Calculated properties

crystal, space group, system, theory, remark, formation enthalpy [eV/atom], experiment
SnAuBa, Pmmm, -, PET-OMat-S (machine-learned potential), -, -0.68, -
MgSn2Sb2, R-3m, -, DFT-PBEsol, -, -0.13, -
Ru6AgCu, C2/m, -, SevenNet-0 (machine-learned potential), doubtful: it relaxed to a cell whose proportions differ from the given one's by over 8%, 0.37, -
Sn2ZnSb2, P3m1, -, DFT (LDA), doubtful: it includes the strain energy of another functional's geometry, 0.10, -
Cd3Au4Zr2, P-3m1, -, DFT-PBEsol, -, -0.39, -
Ag3RhSr4, R-3m, -, r2SCAN-L, -, -0.22, -
IrSi, P63/mmc, -, RPA@r2SCAN, -, -0.45, IrSi (Pnma): formation enthalpy -128 kJ/mol (298 K)
InZnY2, P4/mmm, -, MS2, doubtful: it includes the strain energy of another functional's geometry, -0.50, -
Al4N3P, Cm, -, DFT (LDA), -, -1.14, -
PtNi7B4, Cmm2, -, PET-OMat-S (machine-learned potential), -, -0.24, -
C16H48Ge4Al2P2, P-1, -, BLYP+D3(BJ), doubtful: it includes the strain energy of another functional's geometry, -0.19, -
GaTlZnSe2Te2, C2, -, PET-OMat-S (machine-learned potential), -, -0.38, -
Sn2AuSrGe, I4mm, -, PET-OMAD-S (machine-learned potential), -, -0.48, -
BiSnSe2, P21/m, -, DFT (LDA), doubtful: it includes the strain energy of another functional's geometry, -0.33, -
Al3Co3Nb2TaLi3, Cc, -, DFT-PBEsol, -, -0.19, -
HfPtO4, Cmmm, started as Cmmm, r2SCAN+rVV10, doubtful: it includes the strain energy of another functional's geometry, -2.28, -